Calculated properties

(11-20)-oriented MoRuGe surface (#187), 4.2 Å thin film by PBEsol => work function 4.63 eV
(0 0 1)-oriented ScVSb surface (#62), 12.6 Å thin film by optB88-vdW => work function 3.56 eV
(1 1 0)-oriented Pt3Sn2 surface (#62), 8.9 Å thin film by LDA => work function 4.82 eV
(11-20)-oriented La6Co2Pd surface (#162), 13.9 Å thin film by HSE06 => work function 2.65 eV
(1 1 0)-oriented Co2CuAl3 surface (#123), 8.0 Å thin film by SOGGA => work function 4.80 eV
(0 0 1)-oriented AuSn4Sb surface (#15), 5.9 Å thin film by r2SCAN => work function 4.34 eV
(1 0 1)-oriented V8Pt surface (#139), 5.7 Å thin film by GAM => work function 3.71 eV
Nb2CSSe (#156), atomically thin sheet, 1 monolayer by TM (remark: doubtful) => work function 5.03 eV
ScZr2N3, slab cut parallel to the (10-10) plane, approx. thickness: 11 Å, orientation: {211} (parent cubic basis), substitution: C for outermost N by r2SCAN => work function 3.90 eV
AgCu9 (Pmmm), (110) surface, 6.3 Å film by PBEsol (remark: doubtful) => work function 4.87 eV
(0 0 1)-oriented Pt2Ni surface (#139), 11.0 Å thin film by HSE06 => work function 5.59 eV
(10-10)-oriented CoNi2Cu2 surface (#164), 8.6 Å thin film by HSE06 => work function 4.00 eV